DFT results

According to TM, TaTiMoAl$_{8}$Ni (space group P3m1) (remark: doubtful: it includes the strain energy of another functional's geometry) has a mixing enthalpy with respect to P3m1 Ta$_{2}$MoAl$_{8}$Ni and P3m1 Ti$_{2}$MoAl$_{8}$Ni of -6.455 meV atom⁻¹.